Computed values

formula; symmetry; case; functional; electronic DOS in a window of about ±0.4 eV centered on the Fermi energy [states/eV per atom]
Ba2MgAl7; P-4m2; neutral Al vacancy (site 3 of 5), 30-atom cell; DFT (r2SCAN); 0.291